We ran mTASK on Ta₂Au (I4/mcm, No. 140) (on the lattice of Zr2Au) and found that its density of states within about 0.2 eV of the Fermi level is 0.866 states/eV per atom.
We ran TM on CoB (Pnma) (+3% biaxial strain in the (010) plane, other dimensions held) and found that its density of states within about 0.2 eV of the Fermi level is 0.313 states/eV per atom, its energy relative to the unstrained cell is 29.18 meV/atom and its mean in-plane stress, positive in tension is 19.33 GPa.